[r2SCAN+rVV10] PuScNa2Se4 (space group P2/m): Pu atomic magnetic moment μ(Pu) = 4.77 Bohr magnetons
[r2SCAN+rVV10] NbMn2Se6 (space group C2/m): (ρλ)_max (worst transport axis) = 108 ×10⁻¹⁶ Ω m², transport spin polarization Pt = 37 %
[r2SCAN+U shifted to the HSE06 gap] perovskite CdVO3 (space group Pnma): index of refraction along a at a wavelength of 589 nm = 3.10, refractive index nb at 589 nm = 2.59, index of refraction along c at a wavelength of 589 nm = 3.03
[DFT (r2SCAN)] Ga3Zn4Sr (space group P4/mmm): average QTAIM atomic volume of Sr = 18.8 Å^3, average QTAIM atomic volume of Zn = 17.6 Å^3, average QTAIM atomic volume of Ga = 20.8 Å^3
[DFT (r2SCAN)] Sr2Zn7Si (space group P-4m2): reflectivity (450 nm) = 50 %, reflectivity (550 nm) = 66 %, reflectivity (633 nm) = 62 %, reflectivity (650 nm) = 61 %
[DFT (r2SCAN)] La2Pd6BSb (space group R-3m): interband ε2 at 0.5 eV = 56, interband ε2 at 0.75 eV = 30, interband ε2 at 1 eV = 29, interband ε2 at 1.25 eV = 26, interband ε2 at 1.5 eV = 18, interband ε2 at 2 eV = 17
[DFT (r2SCAN)] Pd12La2Sb7 (space group P-3): plasma frequency ωp = 2.76 eV, RMS Fermi velocity = 4.15 ×10⁵ m/s, product of electrical resistivity ρ and carrier mean free path λ = 28.6 ×10⁻¹⁶ Ω m², smallest principal plasma frequency = 2.04 eV, largest principal plasma frequency = 3.81 eV, resistivity × MFP along the best axis = 16.1 ×10⁻¹⁶ Ω m²
[DFT (r2SCAN)] ZrNi2Ir (space group P4/mmm): interband ε2 at 0.5 eV = 26, interband ε2 at 0.75 eV = 26, interband ε2 at 1 eV = 24, interband ε2 at 1.25 eV = 27, interband ε2 at 1.5 eV = 26, interband ε2 at 2 eV = 37
[DFT (r2SCAN)] CrNa6P4 (space group P6_3mc): E_above_hull = 49 meV/atom, cohesive energy (E_coh) = 2.59 eV atom⁻¹, density = 2.12 g/cm3
[DFT (r2SCAN)] Ta2AuC (space group R-3m): average QTAIM charge of Ta = 1.57 e, average QTAIM charge of Au = -1.07 e, average QTAIM charge of C = -2.07 e
[DFT (r2SCAN)] BiLaRa2O6 (space group R-3): basal-plane hole effective mass = 3.5 m0, mh* along c = 3.7 m0
[DFT (r2SCAN)] InCa2S4 (space group P-1): elastic constant C11 = 57.8 GPa, elastic constant C12 = 23.7 GPa, elastic constant C13 = 26.9 GPa, elastic constant C22 = 68.1 GPa, elastic constant C23 = 23.9 GPa, elastic constant C33 = 76.3 GPa
[DFT (r2SCAN)] AgSbSO2F6 (space group P2_1/c): VB1–VB2 splitting = 0.00 eV
[r2SCAN shifted to the HSE06 gap] KTbMo2O8 (space group Pbcn): refractive index n (λ → ∞) = 1.94, high-frequency dielectric constant ε∞ = 3.78, 589 nm refractive index = 1.99, long-wavelength Δn = 0.017, double refraction for 589 nm light = 0.016, Vd = 29
[DFT (r2SCAN)] K2AgF4 (space group P21/c): Pugh ratio (K/G) = 2.38, speed of longitudinal sound waves = 3.88 km/s, transverse elastic wave velocity vt = 2.01 km/s, average speed of sound = 2.26 km/s, θD = 260 K, minimum lattice thermal conductivity κ_min = 0.66 W/m·K
[DFT (r2SCAN)] Sr2LaAu3 (space group Cmmm): elastic constant C44 = 17.3 GPa, elastic constant C55 = 18.6 GPa, elastic constant C66 = 22.3 GPa